Computed values

r²SCAN on r²SCAN+rVV10 geometries predicts that an N atom (in C7H12NOZr; bonded to 2 C and Zr, and to Hf of the surface) of the adsorbed product of the step O-Zr(C5H5)(NMe2)2* + H2O → O-Zr(C5H5)(NMe2)(OH)* + HNMe2 (earlier: ZrCp(NMe2)3 binds at O-H and loses NMe2 as HNMe2) on hydroxylated monoclinic HfO2(-111), with 2.3 terminal OH and 2.3 bridging OH per nm² (coverage 0.76 per nm²) (remark: the product may have lower forms) has a Bader charge of N (ground state) of -1.29 e, a Bader charge of N (with the core hole, counting its charge) of -1.21 e and an adsorbate's gain of Bader electrons with the core hole (which overstates the charge transfer) of 0.22. optB88-vdW//rev-vdW-DF2 predicts that Ta(CH₃)₃Cl₂* dissociation to Ta(CH₃)₃Cl* + Cl* on the (110) face of Al-terminated Al₃Ta carrying 3.6 CH₃CH(CH₂)CH₃ per nm² (1.4 nm² cell) (remark: the same calculation in rev-vdW-DF2 missed its lab check on clean surfaces' barriers; the barrier may be too high, as the path starts above the reactants' lowest state; the saddle has no imaginary mode on a rigid slab; the layer rearranges into a higher form than its reference, and a lower one may exist; it binds differently on the clean surface) has an energy of the transition state less that on the clean surface, both relative to the gas of 0.74 eV. r²SCAN predicts that an O atom (bonded to 1 Ga and 2 Zn; 3.30 Å from the defect) at an O vacancy with one H 3.4 Å away (charge -1; as H on metal; the missing O was bonded to 1 Ga and 3 Zn; the metals nearest to the vacant site are Zn at 1.5 Å, Ga at 1.6 Å, Zn at 2.8 Å, Zn at 3.3 Å and Zn at 3.4 Å) in a-In–Ga–Zn–O with cation ratio In:Ga:Zn = 1:1:2 (remark: not checked against measurements; a learned potential made the glass; metals trap two of the electrons, and in HSE06 such forms are almost never as stable as charge +1; without the cell's charged background, about 0.2 eV higher per unit of positive charge; with the core hole its sign may differ) has an initial-state O 1s binding-energy shift (relative to its element's mean in the defect-free film) of -0.48 eV and an initial-state O 1s binding-energy shift (relative to the same atom without the defect) of -0.24 eV. HSE06+rVV10 on r²SCAN+rVV10 geometries gives one sodium atom on free-standing monolayer 1H-MoSe₂ with a vacancy of one molybdenum and all its six selenium neighbours (remark: the same calculation in r2SCAN+rVV10 missed its lab check; the empty opening is metastable) a binding energy (at its deepest site, against the free atom, positive if bound) of 2.80 eV, an energy relative to the free atom (at the transition state for passing through) of -2.51 eV, an energy relative to an adatom on the pristine sheet (at its deepest site) of -1.64 eV and an energy relative to an adatom on the pristine sheet (at the transition state for passing through) of -1.35 eV.